DFT results

C_O-H complex near the a-Al$_{2}$O$_{3}$/a-InGa$_{3}$Zn$_{2}$O$_{8}$ interface, 1.8 Å into the amorphous InGa3Zn2O8 from interface 1 by DFT-HSE06 (remark: one site in one model; includes a wider rearrangement of the stack; an unsure charge correction; its depth differs with its charge; the passivant doesn't stay bonded at the defect; not checked against measurements) -> E$_{b}$ (positive if bound) vs. interstitial H 5.5 Å into amorphous InGa$_{3}$Zn$_{2}$O$_{8}$, E$_{F}$ at the valence band maximum of amorphous InGa$_{3}$Zn$_{2}$O$_{8}$ -0.81 eV, energy to release H to an interstitial site 5.5 Å into amorphous InGa$_{3}$Zn$_{2}$O$_{8}$, Fermi level at mid-gap of amorphous InGa$_{3}$Zn$_{2}$O$_{8}$ -0.81 eV, E$_{b}$(H) referenced to H interstitial 5.5 Å inside a-InGa$_{3}$Zn$_{2}$O$_{8}$, bound > 0, E$_{F}$ = E$_{C}$ of a-InGa$_{3}$Zn$_{2}$O$_{8}$ -0.81 eV